Calculated properties

When a surface O atom (bonded to Si, and to Cu of the adsorbate; 0.2 Å below the adsorbate-free surface's top heavy atom) beside the adsorbed product of the step O-H* + Cu(hfac)2 → O-Cu(hfac)* + Hhfac on silanol-terminated SiO<sub>2</sub> (α-cristobalite, (101) face) with 4.9 single ≡Si–OH sites per nm² (surface coverage 0.61 nm⁻²) is calculated with r2SCAN on r2SCAN+rVV10 geometries (remark: the product may have lower forms), the initial-state Bader charge of O (no core hole) is -1.39 e, the Bader charge on core-ionised O, counting the hole's positive charge is -0.82 e, the ground-state μ<sub>spin</sub>(O) is 0.12 μB and the spin moment on the oxygen atom in the core-hole final state is 0.01 μB.
We ran r²SCAN on Sr substituting for La adjacent to Hf substituting for La (Sr<sub>La</sub>–Hf<sub>La</sub>) in hexagonal La<sub>2</sub>O<sub>3</sub> [P-3m1, #164] (0 charge state, on the oxygen site with 4 lanthanum neighbors between 2.37 and 2.45 Å) and found that its net Bader charge of one oxygen atom located 1.3 Å from the centre of the defect is -1.39 e, its net Bader charge of one oxygen atom located 2.2 Å from the centre of the defect is -1.38 e, its net Bader charge of one oxygen atom located 2.3 Å from the centre of the defect is -1.35 e, its net Bader charge of one lanthanum atom located 2.3 Å from the centre of the defect is 2.08 e, its net Bader charge of one oxygen atom located 2.8 Å from the centre of the defect is -1.38 e and its 2-atom average of the O net atomic charge (Bader) at 3.1 Å from the defect center is -1.40 e.
We ran r²SCAN on Hf on Al's site next to a vacancy of Al in alpha-Al2O3 [R-3c] (charge -2) and found that its net Bader charge of one oxygen atom located 3.9 Å from the centre of the defect is -1.56 e, its net Bader charge of one oxygen atom located 4.1 Å from the centre of the defect is -1.64 e, its net Bader charge of one oxygen atom located 4.3 Å from the centre of the defect is -1.64 e, its Bader charge on a single O atom at 4.5 Å from the defect centre, the lower of 2 distinct values there is -1.64 e, its partial charge q from Bader analysis of one O atom 4.5 Å away from the defect center, the higher in signed value of 2 types there is -1.58 e and its net Bader charge of one aluminum atom located 4.9 Å from the centre of the defect is 2.50 e.
We ran r2SCAN on r2SCAN+rVV10 geometries on an O atom (bonded to C) of intact adsorbed Co(CO)3(NO) on hydroxylated monoclinic HfO2(-111), with 2.3 terminal OH and 2.3 bridging OH per nm² (coverage 0.76 per nm²) (remark: a bond of the surface opens) and found that its initial-state Bader charge of O (no core hole) is -1.14 e, its Bader charge on core-ionised O, counting the hole's positive charge is -0.67 e and its number of electrons gained by the adsorbate on core-hole formation from Bader analysis, which overestimates the charge transfer is 0.19.
When an O atom (bonded to C, and to Al of the surface; O-C 1.19 Å, O-surface Al 1.97 Å) of intact adsorbed CoCp(CO)2 on clean AlN(10-10) surface (surface coverage 1.08 nm⁻²) is calculated with r2SCAN on r2SCAN+rVV10 geometries, the initial-state Bader charge of O (no core hole) is -1.31 e, the Bader charge on core-ionised O, counting the hole's positive charge is -0.80 e and the number of electrons gained by the adsorbate on core-hole formation from Bader analysis, which overestimates the charge transfer is 0.24.
When Ta substituting for Zr adjacent to Mg substituting for Zr (Ta<sub>Zr</sub>–Mg<sub>Zr</sub>) in monoclinic ZrO<sub>2</sub> [P2<sub>1</sub>/c, #14] (charge state -1) is calculated with r²SCAN, the 2-atom average of the O net atomic charge (Bader) at 3.1 Å from the defect center is -1.29 e, the net Bader charge of one zirconium atom located 3.1 Å from the centre of the defect is 2.65 e, the 2-atom average of the O net atomic charge (Bader) at 3.2 Å from the defect center is -1.33 e, the net Bader charge of one oxygen atom located 3.8 Å from the centre of the defect is -1.33 e, the net Bader charge of one oxygen atom located 3.9 Å from the centre of the defect is -1.36 e and the net Bader charge of one zirconium atom located 4.3 Å from the centre of the defect is 2.65 e.
We ran r²SCAN on Ti on Ga's site next to Zn on Ga's site in beta-Ga2O3 [C2/m] (charge 0, on the Ga site with 6 O at 1.94 to 2.07 Å) and found that its 2-atom average of the O net atomic charge (Bader) at 3.4 Å from the defect center is -1.31 e, its net Bader charge of one gallium atom located 4.0 Å from the centre of the defect is 2.00 e, its net Bader charge of one gallium atom located 4.5 Å from the centre of the defect is 2.00 e and its net Bader charge of one gallium atom located 4.6 Å from the centre of the defect is 2.00 e.
We ran r2SCAN on r2SCAN+rVV10 geometries on a surface O atom (bonded to H, and to C of the adsorbate; donating an H bond to O; 0.7 Å above the adsorbate-free surface's top heavy atom) beside reacted hexafluoroacetylacetone (enol) (turned into C5H3F6O3 (with OH from the slab, on Ge)) on OH/H-terminated Ge(100)-(2×1) (one of each per dimer, all OH on the same side of the dimer row) (surface coverage 0.78 nm⁻²) (remark: other products may be lower) and found that its initial-state Bader charge of O (no core hole) is -1.26 e and its Bader charge on core-ionised O, counting the hole's positive charge is -0.76 e.
When a missing O atom adjacent to Y substituting for Hf (v<sub>O</sub>–Y<sub>Hf</sub>) in HfZrO<sub>4</sub> [Pc, #7] (polar o-phase, (001) planes stacked Hf/Zr/Hf/Zr, q = -1, O site with 2 × d(Hf–O) of 2.12–2.24 Å and 2 × d(Zr–O) of 2.15–2.26 Å) is calculated with r²SCAN (remark: the vacancy's electrons may be shared out unevenly), the net Bader charge of one oxygen atom located 2.9 Å from the centre of the defect is -1.36 e, the net Bader charge of one zirconium atom located 3.0 Å from the centre of the defect is 2.44 e, the net Bader charge of one oxygen atom located 3.2 Å from the centre of the defect is -1.33 e, the 2-atom average of the O net atomic charge (Bader) at 3.3 Å from the defect center is -1.35 e, the 2-atom average of the O net atomic charge (Bader) at 3.4 Å from the defect center is -1.35 e and the net Bader charge of one zirconium atom located 3.6 Å from the centre of the defect is 2.66 e.
We ran r²SCAN on F substituting for O adjacent to Al substituting for Ge (F<sub>O</sub>–Al<sub>Ge</sub>) in alpha-quartz GeO<sub>2</sub> (charge 0, atom: O with 1 Al at 1.70 Å and 1 Ge at 1.72 Å, 1.7 Å from the defect) and found that its ground-state partial charge on oxygen from Bader analysis is -1.42 e and its O Bader charge variation ΔQ with respect to the perfect lattice is -0.16 e.
When cubic CeO<sub>2</sub> [Fm-3m, #225] (isostructural with calcium fluoride) is calculated with r²SCAN, the Bader charge of O on the site beside 4 Ce and 6 O is -1.19 e.
When an O atom (in CO; bonded to C; one of 2 alike) of the adsorbed product of the step Co(C5H5)(CO)* → Co(C5H5)* + CO* (earlier: CoCp(CO)2 dissociates at its bond to CO) on bare Rh(111) (coverage 1.01 per nm²) is calculated with r2SCAN on r2SCAN+rVV10 geometries (remark: may be in another magnetic state; the product may have lower forms), the initial-state Bader charge of O (no core hole) is -1.11 e, the Bader charge on core-ionised O, counting the hole's positive charge is -0.73 e and the number of electrons gained by the adsorbate on core-hole formation from Bader analysis, which overestimates the charge transfer is 0.91.
When O substituting for N adjacent to O substituting for N (O<sub>N</sub>–O<sub>N</sub>) in h-BN (at the measured lattice, charge 0, atom: O with 2 B at 1.38 Å, part of the defect) is calculated with r²SCAN, the ground-state partial charge on oxygen from Bader analysis is -1.59 e.
We ran r2SCAN on r2SCAN+rVV10 geometries on an O atom (in C9H21O3Ti; bonded to C and Ti, and to Zn of the surface; one of 2 alike) of the adsorbed product of the step Ti(OiPr)4 → Ti(OiPr)3* + OiPr* on bare wurtzite ZnO(10-10) (coverage 0.75 per nm²) (remark: the product may have lower forms) and found that its initial-state Bader charge of O (no core hole) is -1.17 e, its Bader charge on core-ionised O, counting the hole's positive charge is -0.73 e, its number of electrons gained by the adsorbate on core-hole formation from Bader analysis, which overestimates the charge transfer is 0.28 and its range of initial-state O 1s core-level shifts among like atoms (max − min) is 0.06 eV.